DFT results

m-HfO2, vacancy–calcium defect pair (V_O–Ca_Hf), charge -1, spin 1/2, on the O site with 3 Hf at a mean 2.08 Å, about C1 symmetry, nucleus: Hf with 6 O at 2.04 to 2.23 Å, 3.44 Å from the atom with the most spin by hybrid DFT (HSE06) => local spin population from Voronoi analysis 0.230 electrons, net s-electron spin within the atom's projector augmented-wave sphere 0.003 electrons, atomic p spin population ρ_p (PAW sphere) 0.007 electrons, atomic d spin population ρ_d (PAW sphere) 0.104 electrons